Calculated properties

BaCaSb2N2 in P-4m2
functional: hybrid DFT (HSE06)
remark: doubtful: it includes the strain energy of another functional's geometry
heat of formation: -0.20 eV per atom

Cu2Ga2SSe3 in C2
functional: DFT (PBEsol)
heat of formation: -0.49 eV per atom

Cu2AuAg6Sn3 in C2/m
functional: DFT (PBEsol)
heat of formation: 0.01 eV per atom

Al2In3NP4 in Imm2, #44
functional: DFT (r2SCAN)
heat of formation: -0.43 eV per atom

BeLi2Si in F-43m, #216
functional: RPA@r2SCAN
heat of formation: -0.18 eV per atom

Mg3Rh4ZnZr4 in I4mm, #107
functional: DFT (LDA)
remark: doubtful: it includes the strain energy of another functional's geometry
heat of formation: -0.52 eV per atom

AsGa3In2Sb4 in R3m, #160
functional: DFT (r2SCAN)
heat of formation: -0.25 eV per atom

CuOScTe in P4/nmm, #129
functional: DFT (LDA)
remark: doubtful: it includes the strain energy of another functional's geometry
heat of formation: -1.83 eV per atom

Br5GaRb4 in I4, #79
functional: hybrid DFT (HSE06)
heat of formation: -1.66 eV per atom

CdGaNaO4Zn in I-4, #82
functional: r2SCAN+rVV10
remark: doubtful: it relaxed to a cell whose proportions differ from the given one's by over 8%
heat of formation: -1.74 eV per atom

Al2OY6 in Fm-3m, #225
functional: DFT (PBEsol)
heat of formation: -0.86 eV per atom

CaGeNi4P2 in P4/mmm, #123
functional: DFT (r2SCAN)
heat of formation: -0.64 eV per atom

S3Y2 in C2/m, #12
functional: r2SCAN+D3(BJ)
remark: doubtful: it includes the strain energy of another functional's geometry
heat of formation: -2.49 eV per atom
measured: S3Y2 (P21/m): formation enthalpy -1180 kJ/mol (298 K)

Ba3Ge2O14SbSc3 in P321, #150
functional: SevenNet-l3i5+D3(BJ) (machine-learned potential)
heat of formation: -2.72 eV per atom

Sc4NbV3Si4 in I-42m
functional: AM05
remark: doubtful: it includes the strain energy of another functional's geometry
heat of formation: -0.66 eV per atom

CaHfLa2O6 in R3, #146
functional: DFT (r2SCAN)
heat of formation: -3.66 eV per atom

CaSe8Sr3 in P2, #3
functional: OFR2
heat of formation: -1.42 eV per atom

Ge2PbSi2 in Imm2, #44
functional: hybrid DFT (HSE06)
heat of formation: 0.22 eV per atom

C4KNaPt2Rb2 in Cm, #8
functional: hybrid DFT (HSE06)
heat of formation: -0.11 eV per atom

AsPdS4V2 in P-3m1, #164
functional: hybrid DFT (HSE06)
remark: doubtful: it includes the strain energy of another functional's geometry
heat of formation: -0.74 eV per atom

Co2CrTa2V in C2/m, #12
functional: DFT (r2SCAN)
heat of formation: -0.08 eV per atom

CaCdP4Sn2 in I-4, #82
functional: DFT (r2SCAN)
heat of formation: -0.35 eV per atom

Ni2Si in Fm-3m, #225
functional: SCAN+rVV10
heat of formation: -0.41 eV per atom
measured: Ni2Si (orthorhombic, Pnma): formation enthalpy -34.1 kcal/mol (298 K)

Si4Ge3Sn in Cm
functional: hybrid DFT (HSE06)
heat of formation: 0.17 eV per atom